DFT results

Compound; Space group; Case; expt.; Theory; Remark; Result
ScZrP₂; R3̄m, #166; -; -; OFR2; -; "density of states N(E) averaged over approximately EF ± 0.2 eV 0.394 states/eV per atom; mean carrier speed at the Fermi energy 6.092 10⁵ m/s"
TiTa₂Ge₆; C222, #21; -; -; PBEsol+DMFT; -; "maximum PM-phase persistent d-shell moment 0.089 μ_B; largest unscreened (instantaneous) d-shell local moment 1.629 μ_B; mass enhancement factor 1.041"
Sn₆SiO₈; I4̄m2, #119; -; -; DD-RSH-CAM; -; "computed largest gap near EF 2.640 eV; computed occupied-unoccupied gap 2.640 eV"
Y₂Cu₃InGa₄; P4̄m2, #115; neutral copper interstitial (Cuᵢ), 30-atom supercell, referenced to the pure elements; -; hybrid DFT (HSE06); doubtful: it includes the strain energy of another functional's geometry; E_form 1.5 eV
RbAuSeS₂; C2/c, #15; (001) facet, 13.7 Å thick layer; -; DFT (PBEsol); -; computed energy band gap 1.6 eV
Ta₃AlC₂ MAX phase; -; -; -; BEEF-vdW; -; density of states N(E) averaged over approximately EF ± 0.4 eV 0.194 states/eV per atom
CdS; P1, #1; neutral cadmium vacancy (V_Cd) (site 3 of 6), 36-atom simulation cell; undoped CdS (P63mc): band gap 2.42 eV (bulk); TM; -; "computed largest gap near EF 1.150 eV; computed occupied-unoccupied gap 0.000 eV"
ZrCuAl; P-6m2; (11-20) surface, 6.3 Å film; -; WC; doubtful: it includes the strain energy of another functional's geometry; surface energy 2.1 J m⁻²
Ra₂LaOsO₆; Fm3̄m, #225; neutral radium vacancy (V_Ra), 30-atom supercell, referenced to the pure elements; -; DFT (r2SCAN); "not the ground state; doubtful"; E_form 6.0 eV
Ta₈Nb₃; C2/m, #12; -; -; DFT (PBEsol); -; θD^el 264.8 K
Ti3Ge2; P4/mbm; -; -; optB86b-vdW; -; density of states N(E) averaged over approximately EF ± 0.2 eV 0.906 states/eV per atom
Mn₂Ge; I4/mmm, #139; (100) facet, 8.8 Å thick layer; -; PBEsol+DMFT; -; "maximum PM-phase persistent d-shell moment 3.879 μ_B; largest unscreened (instantaneous) d-shell local moment 3.959 μ_B"
K₃WS₄; I4̄3m, #217; (001) facet, 11.4 Å thick layer; -; WC; -; WF 3.1 eV
WRh₂; I4₁/amd, #141; (001) facet, 11.5 Å thick layer; -; r²SCAN+SOC; -; density of states N(E) averaged over approximately EF ± 0.2 eV 0.809 states/eV per atom
ordered GaP₀.₇₅Sb₀.₂₅; Amm2, #38; bismuth atom occupying an antimony lattice site (Bi_Sb), substitution level 1/4; -; PET-MAD-S 1.6 (machine-learned potential); -; substitutional energy 0.8 eV
HfTaCN; P3m1; (11-20) surface, 9.3 Å film; -; hybrid DFT (HSE06); -; density of states N(E) averaged over approximately EF ± 0.2 eV 0.318 states/eV per atom
Ba2PdSe; R-3m; (11-20) surface, 6.8 Å film; -; hybrid DFT (HSE06); -; ionization potential (IP) 3.1 eV
Zn₂SiGeAs₄; Ama2, #40; -; -; SevenNet-l3i5 (machine-learned potential); -; "G_Hill 20.20 GPa; Young's modulus (Voigt–Reuss–Hill average) 54.28 GPa; Γ-point frequency of the computational cell's topmost phonon branch 363.4 cm^-1; alloy formation enthalpy from the Ama2 parent compounds ZnGeAs₂ and ZnSiAs₂ -11.34 meV per atom; Voigt-Reuss-Hill Poisson ratio ν_VRH 0.344; longitudinal sound velocity vl (polycrystalline) 4.215 km/s"
tysonite LaF₃; P3̄c1, #165; oxygen atom occupying a fluorine lattice site (O_F) (next to 6 F and 3 La), substitution level 1/54; -; hybrid DFT (HSE06); -; "a-axis lattice constant 7.212 angstrom; c-axis lattice parameter 7.353 angstrom; mean dopant–neighbour distance over the 9 closest atoms 2.704 angstrom; ΔV_atom/V_atom 0.332 %"
SrLaAg₂Ge₂; P3̄m1, #164; neutral strontium vacancy (V_Sr), 24-atom supercell, referenced to the pure elements; -; PET-OMat-S (machine-learned potential); -; E_form 3.2 eV
AgBC₄N₄; P4̄3m, #215; arsenic atom occupying a nitrogen lattice site (As_N), substitution level 1/16; -; DFT (r2SCAN); -; substitutional energy 2.2 eV
Ba2Zr3O8; C2/m; Lu substituting for Zr (site 1 of 2), 1 in 6; -; DFT (r2SCAN); -; "M_tot per cell 1 μ_B; largest on-site spin moment 0.140 μ_B"
Y₈SiAs₄S₃; R3̄m, #166; germanium atom occupying an arsenic lattice site (Ge_As) (site 1 of 2), substitution level 1/8; -; r²SCAN+D3(BJ); -; substitutional energy 1.5 eV
PtPd₅Ag₄; P4/mmm, #123; (110) facet, 5.9 Å thick layer; -; hybrid DFT (HSE06); -; density of states N(E) averaged over approximately EF ± 0.2 eV 0.490 states/eV per atom